LDA predicts that the neutral Cu vacancy in tetragonal TiCuSb (I4/mmm, #139) (30-atom cell, chemical potentials of the pure elements) (remark: doubtful: it includes the strain energy of another functional's geometry) has a formation energy of 0.46 eV.
PBEsol predicts that tetragonal Co5Ga4Al (P4/mmm, #123) (remark: without LO-TO splitting) has a highest zone-center phonon of 369 cm⁻¹.
HSE06 predicts that a sheet of Ta2WMoO11 (R3m) (2 layers) (remark: doubtful) has an electron affinity of 5.90 eV.
r2SCAN predicts that neutral antisite Hg on the S sublattice (next to 1 Cd and 3 Hg) in monoclinic CdHg2S3 (Cm, #8) (calculated in a cell of 30 atoms) (remark: doubtful) has a calculated gap between filled and empty levels of 0.092 eV.
r2SCAN predicts that Ta4V4GaGe3 (P2/m) has a formation energy of -0.29 eV per atom.
PET-OMat-S (machine-learned potential) predicts that tetragonal Rh3Cu (I4/mmm, #139) has a lowest optical phonon at the zone centre (negative if imaginary) of 98.65 cm⁻¹.
vdW-DF3-opt1 gives the (11-20) surface of rhombohedral MgB (R-3m, #166) (4.7 Å thick film) (remark: doubtful) a density of states within about 0.2 eV of the Fermi level of 0.457 states/eV per atom.
r²SCAN-L predicts that orthorhombic LuNiAl2 (Cmcm, #63) has a density of states within about 0.2 eV of the Fermi level of 0.397 states/eV per atom.
HSE06 predicts that Fe2Ni3 (C2/m) has a formation energy of -0.15 eV per atom.
LDA gives the (101) surface of Ti5ZnSb2 (I4/mcm) (9.2 Å film) (remark: doubtful: it includes the strain energy of another functional's geometry) a surface energy of 1.95 J/m².
r2SCAN predicts that the (110) surface of cubic TiCrIrZn (F-43m, #216) (10.7 Å thick film) (remark: doubtful) has a magnetic moment of 0.77 μB per atom.
r²SCAN+D3(BJ) predicts that a neutral Te-on-Nb antisite in 2H-NbTe2 (P63/mmc) (24-atom cell) has a mean outward shift of the defect site's first shell of neighbours of 0.180 Å and a largest shift of a host atom of 0.280 Å.
r2SCAN gives the neutral Cu vacancy (14-fold site) in tetragonal Zr2PdNiCu2Ga2 (P-4m2, #115) (calculated in a cell of 32 atoms) a density of states within about 0.4 eV of the Fermi level of 0.435 states/eV per atom.
PBEsol+DMFT predicts that monoclinic FeSbTe (P21/c, #14) has a largest lasting moment of a d shell in the paramagnet of 0.072 μB and a largest instantaneous moment of a d shell of 1.624 μB.
LDA predicts that Sn-site In (site 3 of 3) in monoclinic Sn5Se6 (C2/m, #12) (20% In doping) has a density of states within about 0.4 eV of the Fermi level of 0.361 states/eV per atom.
HSE06 predicts that the (010) surface of La3NPBi (P21/m) (6.5 Å film) has an electron affinity of 2.21 eV.
HSE06 predicts that the (10-10) surface of trigonal ScAg2InO4 (P-3m1, #164) (8.4 Å thick film) has a calculated smallest direct gap of 2.743 eV.
r2SCAN gives a 2D form of TiSnSSe3 a lattice constant a of 3.647 Å, a lattice constant b of 12.97 Å and a height between the outermost atoms of 3.130 Å.
LDA predicts that the (001) surface of Ba5Sb4 (Cmce) (4.5 Å film) (remark: doubtful: it includes the strain energy of another functional's geometry) has a surface energy of 0.60 J/m².
optPBE-vdW predicts that a (100) film of Ca2CuFeO3S (about 8 Å thick) has a density of states within about 0.2 eV of the Fermi level of 0.297 states/eV per atom, a spin polarisation near the Fermi level of -41.38 % and a largest spin moment on one atom of 3.716 μB.
HSE06 gives Mg-site Re in akimotoite (MgSiO3) (1 of 14 replaced) (remark: doubtful: differences from other cells or methods may come from unequal k-meshes, smearings or other settings) a largest spin moment on one atom of 0.609 μB.
BLYP gives the (10-10) surface of trigonal Ir5Pd (P-3m1, #164) (4.7 Å thick film) a calculated band gap of 0.00 eV.
rev-vdW-DF2 predicts that Ni-site As in CuAu-type NiPt (25% As doping) has a density of states within about 0.4 eV of the Fermi level of 1.209 states/eV per atom, a spin polarisation near the Fermi level of -27.49 %, a net spin moment of the cell of 2.291 μB and a largest spin moment on one atom of 0.587 μB.
r²SCAN+rVV10 predicts that neutral antisite As on the Pd sublattice (14-fold site) in triclinic Pd3As (P1, #1) (calculated in a cell of 32 atoms) has a density of states within about 0.4 eV of the Fermi level of 0.395 states/eV per atom.
r2SCAN predicts that the (10-10) surface of hexagonal Zr2V3Pt (P63/mmc, #194) (4.4 Å thick film) has a work function of 3.40 eV.
r2SCAN gives rhombohedral Ba4HfSn2RuO12 (R-3m, #166) a volume of 14.9 Å³ per atom.
PBEsol gives a (100) thin film of Mg4PdAl (thickness of about 10 Å, with substitution of the outermost Mg by Ag) (remark: doubtful) a density of states within about 0.2 eV of the Fermi level of 0.389 states/eV per atom.
HISS predicts that tetragonal HfTiNi2Cu2In2 (P-4m2, #115) has a density of states within about 0.4 eV of the Fermi level of 0.305 states/eV per atom.
LDA+U gives the (110) surface of monoclinic CaV3O8 (C2/m, #12) (9.3 Å thick film) a largest spin moment on one atom of 0.949 μB.
PBEsol gives the (010) surface of HfNb2P (Cmcm) (9.8 Å film) a work function of 3.83 eV.
r²SCAN+D3(BJ) gives a 2D form of triclinic Ti2PdS6 (P-1, #2) (2-layer) an electron affinity of 5.33 eV.
r2SCAN predicts that monoclinic NbAsSe5 (P21/m, #11) has a density of states within about 0.4 eV of the Fermi level of 0.281 states/eV per atom.